According to PBEsol, BiCs6SbSe6 (R3m) (in the Cs6BiSbTe6 lattice) has an onset of strong absorption (10 per μm) of 2.404 eV, a reflectance at 589 nm of 21.66 %, a refractive index at 589 nm of 2.736, an extinction coefficient at 589 nm of 0.116, a refractive index at 193 nm of 1.345 and an extinction coefficient at 193 nm of 1.370.
At the LDA level, NiPtCoFe (Pmmm) shows a density of states within about 0.2 eV of the Fermi level of 0.820 states/eV per atom, a mean Fermi velocity of 3.421 10⁵ m/s, a spin polarisation near the Fermi level of -32.12 % and a largest spin moment on one atom of 2.739 μB.